{"compound": "bare Ni(111)", "system": "ordered monolayer of the phosphonic acid C12H24F3O3P (R-PO(OH)2 → RPO3H* + ½ H2, R = 12,12,12-trifluorododecyl), 3.21 molecules per nm², 1 per cell", "method": "rev-vdW-DF2", "remark": "this kind of calculation missed its lab check; such changes were mostly too negative", "change in work function on coating [eV]": -0.76}
{"compound": "Si(111), with one H on each top Si atom", "system": "ordered monolayer of the alkene C9H10 (Si-H* + R-CH=CH2 → Si-CH2CH2R*, R = benzyl), 3.91 molecules per nm², 2 per cell", "method": "optB88-vdW on rev-vdW-DF2 geometries", "remark": "this kind of calculation missed its lab check; such changes were mostly too negative", "change in work function on coating (the step in the vacuum level, with no band bending) [eV]": -0.65}
{"compound": "bare Ir(111)", "system": "ordered monolayer of the alkyne C12H5F17 (R-C≡CH → RCC* + ½ H2, R = 1H,1H,2H,2H-perfluorodecyl), 3.14 molecules per nm², 2 per cell", "method": "r2SCAN+rVV10 on rev-vdW-DF2 geometries", "remark": "this kind of calculation missed its lab check; such changes were mostly too negative", "change in work function on coating [eV]": -0.47}
{"compound": "bare rutile TiO2(110)", "system": "ordered monolayer of the phosphonic acid C11H25O3P (R-PO(OH)2 → RPO3H* + H*, R = undecyl, H* on a surface anion), 3.49 molecules per nm², 2 per cell", "method": "rev-vdW-DF2", "remark": "this kind of calculation missed its lab check; sensitive to the slab's thickness; such changes were mostly too negative; protons moved, so the layer isn't quite the equation's product", "change in work function on coating (the step in the vacuum level, with no band bending) [eV]": -1.41}
{"compound": "pristine Rh(111)", "system": "ordered monolayer of the amine C12H27N (R-NH2 → RNH2*, R = dodecyl), 5.36 × 10¹⁴ molecules/cm², 1 per cell", "method": "rev-vdW-DF2", "remark": "this kind of calculation missed its lab check; such changes were mostly too negative", "change in work function on coating [eV]": -3.38}
{"compound": "bare (110) surface of RuAl", "system": "ordered monolayer of the sulfonic acid C6H6O3S (R-SO3H → RSO3* + ½ H2, R = phenyl), 3.19 × 10¹⁴ molecules/cm², 2 per cell", "method": "r2SCAN+rVV10 on rev-vdW-DF2 geometries", "remark": "this kind of calculation missed its lab check; r2SCAN+rVV10's magnetism here may be an artefact; such changes were mostly too negative; a ring has leant over, and binds through its carbons", "change in work function on coating [eV]": -1.44}
{"compound": "(0001) face of 4H-SiC fully covered with OH, one on each surface Si atom", "system": "ordered monolayer of the aminosilane C16H21NSi (O-H* + R-SiMe2(NMe2) → O-SiMe2R* + HNMe2, R = biphenyl-4-yl), 2.04 × 10¹⁴ molecules/cm², 1 per cell", "method": "optB88-vdW on rev-vdW-DF2 geometries", "remark": "this kind of calculation missed its lab check; on the hexagonally stacked one of this polytype's two terraces; such changes were mostly too negative; the uncoated slab has two close forms, which differ in work function; the reference surface relaxed to a lower form", "change in work function on coating (the step in the vacuum level, with no band bending) [eV]": -0.48}
{"compound": "pristine Al(111)", "system": "ordered monolayer of the amine C18H39N (R-NH2 → RNH2*, R = octadecyl), 3.63 × 10¹⁴ molecules/cm², 1 per cell", "method": "r2SCAN+rVV10 on rev-vdW-DF2 geometries", "remark": "this kind of calculation missed its lab check; such changes were mostly too negative; a thicker slab binds a little more weakly", "change in work function on coating [eV]": -2.50}
{"compound": "pristine Co(0001)", "system": "ordered monolayer of the phosphonic acid C10H6F17O3P (R-PO(OH)2 → RPO3H* + ½ H2, R = 1H,1H,2H,2H-perfluorodecyl), 2.72 × 10¹⁴ molecules/cm², 1 per cell", "method": "r2SCAN+rVV10 on rev-vdW-DF2 geometries", "remark": "this kind of calculation missed its lab check; such changes were mostly too negative", "change in work function on coating [eV]": -0.92}
{"compound": "uncovered (110) surface of SnO2 with the rutile structure", "system": "ordered monolayer of the phosphonic acid C11H23O3P (R-PO(OH)2 → RPO3H* + H*, R = undec-10-enyl, H* on a surface anion), 3.11 × 10¹⁴ molecules/cm², 2 per cell", "method": "BEEF-vdW on rev-vdW-DF2 geometries", "remark": "this kind of calculation missed its lab check; sensitive to the slab's thickness; such changes were mostly too negative; a proton has passed between the heads, so the equation gives their average form", "change in work function on coating (the step in the vacuum level, with no band bending) [eV]": -1.12}
{"compound": "pristine Ag(111)", "system": "ordered monolayer of the phosphonic acid C12H27O3P (R-PO(OH)2 → RPO3* + H2, R = dodecyl), 3.47 × 10¹⁴ molecules/cm², 1 per cell", "method": "rev-vdW-DF2", "remark": "this kind of calculation missed its lab check; such changes were mostly too negative", "change in work function on coating [eV]": 0.11}
{"compound": "bare Pt(111)", "system": "ordered monolayer of the carboxylic acid C12H22O2 (R-COOH → RCOO* + ½ H2, R = undec-10-enyl), 5 molecules per nm², 1 per cell", "method": "BEEF-vdW on rev-vdW-DF2 geometries", "remark": "this kind of calculation missed its lab check; such changes were mostly too negative", "change in work function on coating [eV]": -1.59}
{"compound": "bare β-Ga2O3(010)", "system": "ordered monolayer of the phosphonic acid C12H27O3P (R-PO(OH)2 → RPO3H* + H*, R = dodecyl, H* on a surface anion), 2.91 molecules per nm², 2 per cell", "method": "rev-vdW-DF2", "remark": "this kind of calculation missed its lab check; such changes were mostly too negative; protons moved, so the layer isn't quite the equation's product; includes a rearrangement of the surface", "change in work function on coating (the step in the vacuum level, with no band bending) [eV]": -0.89}
{"compound": "pristine W(110)", "system": "ordered monolayer of the phosphonic acid C11H23O3P (R-PO(OH)2 → RPO3H* + ½ H2, R = undec-10-enyl), 3.54 × 10¹⁴ molecules/cm², 1 per cell", "method": "rev-vdW-DF2", "remark": "this kind of calculation missed its lab check; such changes were mostly too negative", "change in work function on coating [eV]": -1.99}
{"compound": "pristine Au(111)", "system": "ordered monolayer of the carboxylic acid C3H6O2 (R-COOH → RCOO* + ½ H2, R = ethyl), 3.92 × 10¹⁴ molecules/cm², 2 per cell", "method": "rev-vdW-DF2", "remark": "this kind of calculation missed its lab check; such changes were mostly too negative; without the herringbone reconstruction", "change in work function on coating [eV]": -0.88}
{"compound": "bare (100) surface of MgO", "system": "ordered monolayer of the amine C12H27N (R-NH2 → RNH2*, R = dodecyl), 3.79 × 10¹⁴ molecules/cm², 1 per cell", "method": "r2SCAN+rVV10 on rev-vdW-DF2 geometries", "remark": "this kind of calculation missed its lab check; such changes were mostly too negative", "change in work function on coating (the step in the vacuum level, with no band bending) [eV]": -1.32}
{"compound": "bare (10-10) surface of GaN", "system": "ordered monolayer of the phosphonic acid C6H6F9O3P (R-PO(OH)2 → RPO3H* + H*, R = 1H,1H,2H,2H-perfluorohexyl, H* on a surface anion), 3.04 × 10¹⁴ molecules/cm², 1 per cell", "method": "r2SCAN+rVV10 on rev-vdW-DF2 geometries", "remark": "this kind of calculation missed its lab check; such changes were mostly too negative; protons moved, so the layer isn't quite the equation's product", "change in work function on coating (the step in the vacuum level, with no band bending) [eV]": 2.44}
{"compound": "pristine Ta(110)", "system": "ordered monolayer of the amine C18H39N (R-NH2 → RNH2*, R = octadecyl), 3.72 × 10¹⁴ molecules/cm², 2 per cell", "method": "BEEF-vdW on rev-vdW-DF2 geometries", "remark": "this kind of calculation missed its lab check; such changes were mostly too negative", "change in work function on coating [eV]": -2.56}
{"compound": "bare (100) surface of TiC", "system": "ordered monolayer of the amine C4H11N (R-NH2 → RNH2*, R = butyl), 5.36 × 10¹⁴ molecules/cm², 1 per cell", "method": "optB88-vdW on rev-vdW-DF2 geometries", "remark": "this kind of calculation missed its lab check; such changes were mostly too negative; noisy by about 0.05 eV", "change in work function on coating [eV]": -2.56}
{"compound": "bare CoSi2(111), ending in a Si-Co-Si trilayer", "system": "ordered monolayer of the amine C12H27N (R-NH2 → RNH2*, R = dodecyl), 4.1 × 10¹⁴ molecules/cm², 2 per cell", "method": "rev-vdW-DF2", "remark": "this kind of calculation missed its lab check; such changes were mostly too negative; not every molecule is bonded to the surface", "change in work function on coating [eV]": -2.39}
{"compound": "clean wurtzite ZnO(10-10)", "system": "ordered monolayer of the carboxylic acid C7H6O2 (R-COOH → RCOO* + H*, R = phenyl, H* on a surface anion), 3.98 × 10¹⁴ molecules/cm², 2 per cell", "method": "optB88-vdW on rev-vdW-DF2 geometries", "remark": "this kind of calculation missed its lab check; such changes were mostly too negative", "change in work function on coating (the step in the vacuum level, with no band bending) [eV]": -0.78}
{"compound": "bare rutile GeO2(110)", "system": "ordered monolayer of the alcohol C4H10O (R-OH → RO* + H*, R = butyl, H* on a surface anion), 2.8 molecules per nm², 1 per cell", "method": "BEEF-vdW on rev-vdW-DF2 geometries", "remark": "this kind of calculation missed its lab check; sensitive to the slab's thickness; such changes were mostly too negative", "change in work function on coating (the step in the vacuum level, with no band bending) [eV]": -1.60}
{"compound": "hydroxylated α-Al2O3(0001), with 15.3 bridging OH per nm²", "system": "ordered monolayer of the aminosilane C10H12F5NSi (O-H* + R-SiMe2(NMe2) → O-SiMe2R* + HNMe2, R = pentafluorophenyl), 2.56 molecules per nm², 2 per cell", "method": "optB88-vdW on rev-vdW-DF2 geometries", "remark": "this kind of calculation missed its lab check; such changes were mostly too negative", "change in work function on coating (the step in the vacuum level, with no band bending) [eV]": 1.51}
{"compound": "hydroxyl-terminated monoclinic HfO2(-111) (2.3 terminal + 2.3 bridging OH per nm²)", "system": "ordered monolayer of the silanetriol C18H40O3Si (O-H* + R-Si(OH)3 → O-Si(OH)2R* + H2O, R = octadecyl), 2.29 × 10¹⁴ molecules/cm², 1 per cell", "method": "rev-vdW-DF2", "remark": "this kind of calculation missed its lab check; such changes were mostly too negative; the silanes aren't cross-linked; protons moved, so the layer isn't quite the equation's product; includes a rearrangement of the surface", "change in work function on coating (the step in the vacuum level, with no band bending) [eV]": -1.31}